DFT results

According to r2SCAN+rVV10, NbO2I (space group Ama2, no. 40) has a volume of 21 A^3/atom.